* GaMoAs in I4mm: DFT-PBEsol density of states within about 0.2 eV of the Fermi level 0.223 states/eV per atom, mean Fermi velocity 3.615 10⁵ m/s
* Mo₂W in Fmmm: DFT-PBE density of states within about 0.2 eV of the Fermi level 0.574 states/eV per atom
* α-ThSi2-type lanthanum disilicide, (100) slab, 10.7 Å thick layer: DFT-PBEsol density of states within about 0.2 eV of the Fermi level 0.530 states/eV per atom
* Nb₃ZrC₄ in R3̄m, (112̄0) slab, 4.8 Å thick layer: DFT-PBE density of states within about 0.2 eV of the Fermi level 0.579 states/eV per atom
* VSeTe in P3̄m1, nanosheet, layer count 2: PBE+D3(BJ) (remark: doubtful) density of states within about 0.2 eV of the Fermi level 0.282 states/eV per atom, spin polarisation near the Fermi level -34.47 %
* NiRu in P4/mmm, (110) slab, 5.5 Å thick layer: PW91 density of states within about 0.2 eV of the Fermi level 1.671 states/eV per atom
* NbTaN in P4/nmm, (100) slab, 6.2 Å thick layer: DFT-PBE density of states within about 0.2 eV of the Fermi level 0.809 states/eV per atom
* SiNb₂N₃ in P3̄m1, (101̄0) slab, 7.4 Å thick layer: DFT-PBE density of states within about 0.2 eV of the Fermi level 0.577 states/eV per atom
* AuCoMg₄Li₂ in R3̄m, (112̄0) slab, 11.3 Å thick layer: WC density of states within about 0.2 eV of the Fermi level 0.561 states/eV per atom
* Al₃Ni₃Zr₂Hf in Amm2: DFT-PBE density of states within about 0.2 eV of the Fermi level 0.496 states/eV per atom
* B2 TiRu in Pm3̄m, (110) slab, 13.1 Å thick layer: DFT-PBEsol density of states within about 0.2 eV of the Fermi level 0.640 states/eV per atom
* Ti₂CN in R3̄m, (112̄0) slab, 6.0 Å thick layer: DFT-r2SCAN (remark: doubtful) density of states within about 0.2 eV of the Fermi level 0.525 states/eV per atom
* Pt₂GeSi in Pmma, (100) slab, 4.9 Å thick layer: DFT-PBEsol (remark: doubtful) density of states within about 0.2 eV of the Fermi level 0.172 states/eV per atom
* GaZrH₃ in Cmcm, (001) slab, 10.9 Å thick layer: DFT-PBEsol (remark: doubtful: the cells may differ in a second way, such as a distortion that only some of them made, so their differences needn't come from the stated change) density of states within about 0.2 eV of the Fermi level 0.165 states/eV per atom
* IrPtGe2 in Pmc21, (010) surface, 6.3 Å film: DFT-PBEsol density of states within about 0.2 eV of the Fermi level 0.403 states/eV per atom
* fcc copper, (001) slab, 3.6 Å thick layer: r²SCAN+rVV10 density of states within about 0.2 eV of the Fermi level 0.323 states/eV per atom
* L12 Cu₃Al in Pm3̄m, (111) slab, 8.5 Å thick layer: DFT (LDA) (remark: doubtful) density of states within about 0.2 eV of the Fermi level 0.392 states/eV per atom
* CrB-type YGe in Cmcm, (100) slab, 8.6 Å thick layer: DFT-PBEsol density of states within about 0.2 eV of the Fermi level 0.913 states/eV per atom
* HoS (holmium monosulfide) in Fm3̄m, (110) slab, 3.9 Å thick layer: DFT-PBEsol (remark: doubtful) density of states within about 0.2 eV of the Fermi level 8.918 states/eV per atom
* NbSe₂ (niobium diselenide) in P6₃/mmc, nanosheet, layer count 1: DFT-r2SCAN density of states within about 0.2 eV of the Fermi level 0.670 states/eV per atom
* bcc tungsten, (110) slab, 13.5 Å thick layer: PW91 density of states within about 0.2 eV of the Fermi level 0.618 states/eV per atom
* Si₂CGe in R3m, (112̄0) slab, 5.3 Å thick layer: PBE+D3(BJ) density of states within about 0.2 eV of the Fermi level 0.514 states/eV per atom
* Ti₃O₅ (trititanium pentoxide), thin film exposing the (001) face, ca. 10 Å thick, outermost titanium exchanged for tungsten: DFT-PBEsol density of states within about 0.2 eV of the Fermi level 0.489 states/eV per atom
* Mn₃Ge in Pm3̄m, (111) slab, 6.2 Å thick layer: WC density of states within about 0.2 eV of the Fermi level 1.408 states/eV per atom, spin polarisation near the Fermi level -4.33 %, largest spin moment on one atom 2.008 μB